Computed values

When Fe3Co2Ni in P4/mmm, no. 123 (under biaxial strain of +0.5% in the (100) plane) is calculated with PBE, the density of states within about 0.2 eV of the Fermi level is 1.046 states/eV per atom, the spin polarisation near the Fermi level is -71.31 %, the largest spin moment on one atom is 2.793 μB, the energy relative to the unstrained cell is 0.093 meV/atom and the mean in-plane stress, positive in tension is 0.482 GPa. We ran SevenNet-l3i5 (machine-learned potential) on ZrIr4Ag in F-43m (remark: without LO-TO splitting) and found that its highest zone-center phonon is 203 cm-1.